Simulation summary

* Pb$_2$CGe (Cm): DFT-PBE density of states within about 0.2 eV of the Fermi level 0.193 states/eV per atom
* Ni$_2$NbSc (Pm), uniaxial [001] strain of -3%: DFT-PBE density of states within about 0.2 eV of the Fermi level 0.838 states/eV per atom, mean Fermi velocity 1.978 10⁵ m/s, energy relative to the unstrained cell 2.863 meV/atom, uniaxial stress, positive in tension -1.737 GPa
* ordered Hf$_{0.25}$Ti$_{0.75}$N (P4/mmm), under biaxial strain of +0.5% in the (001) plane: DFT-PBE density of states within about 0.2 eV of the Fermi level 0.429 states/eV per atom, energy relative to the unstrained cell 0.891 meV/atom, mean in-plane stress, positive in tension 3.115 GPa
* CrVS$_4$ (P$\bar{6}$m2): optB86b-vdW density of states within about 0.2 eV of the Fermi level 0.323 states/eV per atom, spin polarisation near the Fermi level -28.05 %, largest spin moment on one atom 0.701 μB
* ZnCuO$_2$ (P4/nmm): rev-vdW-DF2 (remark: doubtful) density of states within about 0.2 eV of the Fermi level 0.273 states/eV per atom
* IrNi3Ge2Si2 (Pm): DFT-PBE density of states within about 0.2 eV of the Fermi level 0.284 states/eV per atom
* MoKCsF$_6$ (F$\bar{4}$3m): DFT-PBE density of states within about 0.2 eV of the Fermi level 0.819 states/eV per atom, spin polarisation near the Fermi level 100 %, largest spin moment on one atom 1.290 μB
* PbSi3C3Sn (P3m1), +3% shear strain between [1-100] and [0001]: DFT (LDA) density of states within about 0.2 eV of the Fermi level 0.229 states/eV per atom
* Sc$_2$PN (P4/mmm): WC density of states within about 0.2 eV of the Fermi level 0.081 states/eV per atom
* HfMoN2 (P-6m2), +1.5% biaxial strain in the (11-20) plane, other dimensions held: RPBE density of states within about 0.2 eV of the Fermi level 0.655 states/eV per atom, energy relative to the unstrained cell 9.224 meV/atom, mean in-plane stress, positive in tension 8.803 GPa
* Al$_6$CuAg (P$\bar{6}$m2), pressurized to 2.5 GPa: DFT-PBEsol density of states within about 0.2 eV of the Fermi level 0.411 states/eV per atom
* BiAuTe$_2$ (P3m1): DFT-PBE density of states within about 0.2 eV of the Fermi level 0.288 states/eV per atom, mean Fermi velocity 4.222 10⁵ m/s
* ordered Cr$_3$Ga$_{0.5}$Al$_{0.5}$ (Pm$\bar{3}$): DFT-PBEsol density of states within about 0.2 eV of the Fermi level 0.659 states/eV per atom
* HfCo$_2$Si$_2$ (I4/mmm), pressurized to 16 GPa: DFT (r2SCAN) density of states within about 0.2 eV of the Fermi level 0.383 states/eV per atom
* ordered PtGe$_{0.5}$Si$_{0.5}$ (Pmc2$_1$), +2% (001) biaxial strain, out-of-plane dimension fixed: DFT-PBEsol density of states within about 0.2 eV of the Fermi level 0.278 states/eV per atom
* Al$_2$CuRuNi$_2$ (P$\bar{4}$m2), pressurized to 20 GPa: DFT-PBEsol density of states within about 0.2 eV of the Fermi level 0.744 states/eV per atom
* NiPtFeMn (Pmmm): rSCAN density of states within about 0.2 eV of the Fermi level 0.528 states/eV per atom, spin polarisation near the Fermi level -31.59 %, largest spin moment on one atom 3.715 μB
* ordered CdS$_{0.5}$Se$_{0.5}$ (R$\bar{3}$m), under biaxial strain of +0.8% in the (0001) plane: PBE+D3 (remark: doubtful: the average over energy may be far from the value at the Fermi level itself, and can even change the other way) density of states within about 0.2 eV of the Fermi level 0.107 states/eV per atom
* Nb4WCN4 (R3m): DFT-PBE density of states within about 0.2 eV of the Fermi level 0.435 states/eV per atom
* Nb$_2$S$_5$ (I4/mmm): GFN1-xTB (tight binding) density of states within about 0.2 eV of the Fermi level 0.691 states/eV per atom
* tetragonal chromium monoboride (I4$_1$/amd), ε = -1.5% along [100], all other strain components zero: DFT-PBEsol density of states within about 0.2 eV of the Fermi level 0.505 states/eV per atom, energy relative to the unstrained cell 3.590 meV/atom
* ZrPdTe2S2 (P2/m): DFT-PBEsol density of states within about 0.2 eV of the Fermi level 0.291 states/eV per atom
* SnPtS2Te2 (P2/m): DFT-PBEsol density of states within about 0.2 eV of the Fermi level 0.243 states/eV per atom
* MnSe (P63/mmc): revPBE (remark: not the ground state; doubtful) density of states within about 0.2 eV of the Fermi level 0.723 states/eV per atom, mean Fermi velocity 4.001 10⁵ m/s
* SnInCu$_2$ (P4/mmm), with the lattice vectors of Ag$_2$InSn: DFT-PBE (remark: doubtful) density of states within about 0.2 eV of the Fermi level 0.387 states/eV per atom
* WSnTe4 (P3m1), at 3 GPa: DFT (LDA) (remark: doubtful: the result may have an error that comes from the set-up or the analysis) density of states within about 0.2 eV of the Fermi level 0.559 states/eV per atom
* Rh3Al4 (Cm): DFT-PBE density of states within about 0.2 eV of the Fermi level 0.375 states/eV per atom
* CrWO$_6$, ultrathin sheet, with the lattice vectors of WMoO$_6$: DFT-PBEsol (remark: doubtful) density of states within about 0.2 eV of the Fermi level 0.160 states/eV per atom
* Mn2NiHgAl4 (Pmmm): DFT (LDA) density of states within about 0.2 eV of the Fermi level 0.506 states/eV per atom, spin polarisation near the Fermi level -0.98 %, largest spin moment on one atom 2.769 μB
* InAg (P3m1), under biaxial strain of +1.6% in the (0001) plane: DFT-PBEsol (remark: doubtful: the k-mesh, or the interpolation on it, may be too coarse) density of states within about 0.2 eV of the Fermi level 0.338 states/eV per atom
* PbTaO3 (Pm-3m), at 20 GPa: DFT (LDA) density of states within about 0.2 eV of the Fermi level 0.376 states/eV per atom
* MoSnNb$_2$S$_8$, ultrathin sheet, uniaxial Δa/a$_0$ = +3.2% at fixed transverse dimensions, with a the shortest lattice vector: DFT-PBEsol density of states within about 0.2 eV of the Fermi level 0.435 states/eV per atom, energy relative to the unstrained cell 8.160 meV/atom, uniaxial stress, positive in tension 2.373 N/m